Simulation summary

AlB3N4 in P3m1, No. 156, +2% biaxial strain in the (11-20) plane by GW (G0W0@PBE) => calculated energy gap 4.85 eV
SnCdO3 in R32, No. 155, +3% biaxial strain in the (11-20) plane by HSE06@PBE => calculated energy gap 1.58 eV; vs observed: unstrained SnCdO3 (perovskite): band gap = 3.0 eV
SnGeO4 in Cmmm, No. 65 by GGA-PBE => calculated energy gap 1.00 eV
B1 SrS by LDA => calculated energy gap 2.18 eV; vs observed: band gap = 4.1 eV (298 K)